First-principles data

Crystal, Symmetry, System, Method, Remark, Result, lab value
rock-salt zinc(II) oxide, Fm-3m, "F_O, 1 of 16 replaced", BLYP, -, calculated widest gap near the Fermi level 0.556 eV; calculated gap between filled and empty levels 0.000 eV, "undoped ZnO (wurtzite, P63mc): band gap = 3.37 eV (bulk)"
Ge3Si3VW2, Cm, -, MACE-MPA-0 (machine-learned potential), -, volume 14 Å³/atom, -
CdCuMg2O6Zn2, Cm, -, MACE-MPA-0 (machine-learned potential), -, transverse speed of sound in a polycrystal 2.573 km/s; elastic Debye temperature 368.0 K, -
MoS3SeW, P3m1, "Re_Mo, 1 of 4 replaced", rVV10, doubtful: it includes the strain energy of another functional's geometry, substitution energy 1.8 eV, -
CdHf4Pt, C2/m, "(100) surface plane, t_film = 16.9 Å", GGA-PBEsol, -, work function 4.2 eV, -
aluminum nitride (AlN), -, "neutral Al_i, +1% biaxial strain in the (0001) plane, 36-atom supercell", HSE06+D3(BJ)-ATM, doubtful, net spin moment of the cell 1 μB, -
hafnium mononitride (HfN), P63/mmc, "(10-10) surface plane, t_film = 10.8 Å", RPBE, doubtful: it includes the strain energy of another functional's geometry, surface energy 2.1 J/m2, -
AlIn2N3, Cmc21, "neutral Vac_N (next to 2 Al), 24-atom supercell, referenced to the pure elements", MACE-MPA-0 (machine-learned potential), -, formation energy 2.7 eV, -
AlGa3O12Sc4, R3, -, SevenNet-l3i5 (machine-learned potential), doubtful: the cell and its end members may not have kept one structure, energy of mixing from ScGaO3 and ScAlO3 in the R32 structure 0.033 meV/atom, -
HfO2, P42/nmc, "(100) surface, 8.9 Å film", r²SCAN, -, electron affinity 1.6 eV, HfO2 (phase not stated): electron affinity = 2.5 eV
SSeZn2, P3m1, "(11-20) surface plane, t_film = 7.8 Å", PET-OMat-S (machine-learned potential), -, surface energy 0.3 J/m2, -
NbSe3TeW, P3m1, "neutral W_Se (site 1 of 3), 24-atom simulation cell", r²SCAN, -, density of states within about 0.4 eV of the Fermi level 0.586 states/eV per atom, -
InAlS3, R32, -, PET-MAD-S 1.6 (machine-learned potential), -, shear modulus (Hill average) 40.19 GPa; Young's modulus (Hill average) 105.2 GPa; elastic constant C11 153.4 GPa; elastic constant C12 73.40 GPa; elastic constant C13 56.82 GPa; elastic constant C33 146.0 GPa, -
chalcopyrite copper gallium disulfide, -, -, PBE+D3(BJ), -, formation energy -0.7 eV/atom, -
AsBInP, P3m1, "(11-20) surface plane, t_film = 3.7 Å", PET-MAD-S 1.6 (machine-learned potential), -, surface energy 0.3 J/m2, -
Al4Ba, I4/mmm, "(100) surface plane, t_film = 9.1 Å", GGA-PBE, -, work function 3.5 eV, -
lithium iodide (LiI), -, "thin film exposing the (001) face, ~15 Å thick, outermost Li replaced by Ag", GGA-PBEsol, -, calculated smallest direct gap 2.428 eV, -
CNZr2, P-3m1, -, DFT-LDA, -, density of states within about 0.4 eV of the Fermi level 0.228 states/eV per atom, -
L12 Ag3In, -, -, r2SCAN+D3(BJ)-ATM, -, density of states within about 0.4 eV of the Fermi level 0.293 states/eV per atom, -
GeSi, P3m1, "neutral Cu_i, supercell size: 32 atoms, chemical potential limit: Ge-rich", PET-OMat-S (machine-learned potential), -, formation energy 1.5 eV, -
N2NbTa, Amm2, "neutral Vac_N, +3% biaxial strain in the (11-20) plane, 32-atom supercell", GGA-PBE, -, density of states within about 0.4 eV of the Fermi level 0.273 states/eV per atom, -
AlIn2P2Sb, P-3m1, "neutral Vac_Al, 24-atom supercell, referenced to the pure elements", r²SCAN, -, formation energy 1.9 eV, -
HfO8Ta2W, P-1, -, GGA-PBEsol, doubtful: the cell and its end members may not have kept one structure, energy of mixing from HfW3O8 and HfTa3O8 in the C2/m structure 16.77 meV/atom, -
As3GaIn4P2, Imm2, -, GGA-PBE, -, lowest optical phonon at the zone centre (negative if imaginary) 45.55 cm⁻¹, -